First-principles data

CuNbO3F (P-1) by DFT-r2SCAN => bulk elastic modulus 94 GPa
TmNi3As2 (C2/m) by r2SCAN+rVV10 => bulk elastic modulus 158 GPa
CdCu2GeSe3S (Cm, No. 8) by DFT-HSE06 => formation energy E_f of the most favorable swap defect between two different elements 0.35 eV
vanadium sulfide (VS3) (P2_1/m, No. 11), element: V by r2SCAN+U+V (U and V by linear response) => band gap calculated with r²SCAN+U+V 0.25 eV